Calculated properties

Compound	Symmetry	Case	Method	Remark	Result
Ba2ScBiO6	R-3	-	PBEsol	-	lowest optical phonon at the zone centre (negative if imaginary) 15.42 cm⁻¹; mean electronic relative permittivity 5.181; long-wavelength refractive index (mean over directions) 2.276
Ag2Sb2O7	C2/m	-	PBEsol	-	lowest optical phonon at the zone centre (negative if imaginary) 65.88 cm⁻¹
magnesium hexafluorostannate	C2/m	-	r²SCAN	-	mean electron mass 0.66 electron masses
Sr2CaSbBr3	P4/mmm	-	PET-OMAD-S (machine-learned potential)	-	elastic constant C44 11.30 GPa; Poisson's ratio (Hill average) 0.254; longitudinal speed of sound in a polycrystal 3.665 km/s; transverse speed of sound in a polycrystal 2.105 km/s; elastic Debye temperature 212.9 K
PdAuIn2	P4/mmm	under 10 GPa	WC+SOC	-	density of states within about 0.2 eV of the Fermi level 0.248 states/eV per atom; mean Fermi velocity 10.87 10⁵ m/s
Nb3Co2Cu	P-3m1	+1% uniaxial strain parallel to [11-20]	r²SCAN	without LO-TO splitting	top optical phonon 257 cm⁻¹
Ga3P2As	P3m1	-	GW (G₀W₀@PBE)	-	computed smallest direct gap 1.804 eV
CaMgPd2Si2	P-3m1	constrained to the CaMgPd2Ga2 lattice	WC	-	density of states within about 0.2 eV of the Fermi level 0.425 states/eV per atom
HfCo3B	Pm-3m	-	BEEF-vdW	-	volume 11.5 Å³ per atom
LuTiNO2	I212121	-	MACE-MPA-0+D3(BJ) (machine-learned potential)	without LO-TO splitting	top optical phonon 798 cm⁻¹
OsPt4	I4/m	-	PBEsol	-	lowest optical phonon at the zone centre (negative if imaginary) 120.0 cm⁻¹
SrNiAuZn	R3m	-	BLYP	-	lowest optical phonon at the zone centre (negative if imaginary) 81.18 cm⁻¹
ZrCu3NiGa	R3m	-	HSE06	-	computed band gap 0.00 eV
Rb2KI3	P-3m1	-	r2SCAN+D3(BJ)	doubtful: it includes the strain energy of another functional's geometry	energy of formation -1.92 eV per atom
AuInTe2	I-42m	-	PBEsol	-	energy of formation -0.17 eV per atom
ZrScAg8	P4/m	-	WC	-	energy of formation -0.17 eV per atom
TiVNb2N2	Imm2	on the lattice of TiVMo2N2	PBEsol	-	density of states within about 0.2 eV of the Fermi level 0.752 states/eV per atom; Drude plasma energy (mean over directions) 3.788 eV; resistivity times mean free path, ρλ (mean over directions) 10.88 10⁻¹⁶ Ω m²
MgYAu2Ga2	P-3m1	-	HSE06	-	density of states within about 0.2 eV of the Fermi level 0.389 states/eV per atom
Ga3AlPN3	Pm	-	PBEsol	-	longitudinal speed of sound in a polycrystal 7.229 km/s; transverse speed of sound in a polycrystal 4.063 km/s; elastic Debye temperature 571.6 K
TiMoN	P4/mmm	-	r²SCAN	-	volume 12.0 Å³ per atom
CsKLi2Cl4	Cmmm	-	r²SCAN	-	mean electron mass 0.50 electron masses
Sr2ScIn3O8	Cm	-	r2SCAN+D3(BJ)-ATM	doubtful: it includes the strain energy of another functional's geometry	energy of mixing from SrSc2O4 and SrIn2O4 in the Cmcm structure 8.870 meV/atom
Y4Se3S	Pm-3m	-	r2SCAN-L	doubtful: the k-mesh, or the interpolation on it, may be too coarse	density of states within about 0.2 eV of the Fermi level 0.471 states/eV per atom
Ti4Mo3Rh	Pmmm	-	HISS	-	density of states within about 0.2 eV of the Fermi level 0.971 states/eV per atom
KIF2	P6_3/mmc	-	r²SCAN	-	mean electron mass 0.84 electron masses
InNH2	R3m	-	HSE06+D3(BJ)	-	computed smallest direct gap 3.263 eV
SrCaPb2TeSeS2	Pm	-	PET-OMat-S (machine-learned potential)	-	bulk modulus 39 GPa
LiFeBr4	I-4	-	r²SCAN	-	density 3.348 g/cm³; mean distance to the nearest neighbour 2.384 Å; lattice constant a 5.906 Å; lattice constant c 10.87 Å; mean distance from the Br site to its 2 nearest neighbours 2.449 Å
CaZn3Ge	I4mm	-	r²SCAN	doubtful: it relaxed to a cell whose proportions differ from the given one's by over 8%	density of states within about 0.2 eV of the Fermi level 0.263 states/eV per atom; Drude plasma energy (mean over directions) 5.443 eV; resistivity times mean free path, ρλ (mean over directions) 15.18 10⁻¹⁶ Ω m²
Ta3InB	Pm-3m	-	r²SCAN	-	volume 16.8 Å³ per atom
Pt2NiZn	Cmmm	-	PBEsol	-	density of states within about 0.2 eV of the Fermi level 0.965 states/eV per atom; mean Fermi velocity 3.451 10⁵ m/s; shear modulus (Hill average) 87.43 GPa; Young's modulus (Hill average) 233.0 GPa; Drude plasma energy (mean over directions) 5.898 eV; resistivity times mean free path, ρλ (mean over directions) 6.479 10⁻¹⁶ Ω m²
Cd3Zn2Se3Te2	Cm	-	N12	-	volume 28.2 Å³ per atom